Computed values

According to r2SCAN meta-GGA, HfO7Ta2 (Pa-3) has an average volume per atom of 19.5 Å3/atom.